At the DD-PBE0 on HSE06 geometries level, the Co_Ge defect in diamond-cubic germanium (space group Fd-3m) (at the measured lattice, charge -1, spin 1, about C3v symmetry, nucleus: Ge with 1 Co at 2.36 Å and 3 Ge at 2.43 to 2.47 Å, 2.36 Å from the atom with the most spin, mean of 3 alike) (remark: a mean over unlike nuclei or directions; sensitive to the k-mesh; the isotropic part lacks core polarization) shows a ⁷³Ge isotropic HF parameter a of -16.2 MHz and a ⁷³Ge anisotropic hf coupling A_aniso (A∥ = A_iso + 2A_aniso) of -0.37 MHz.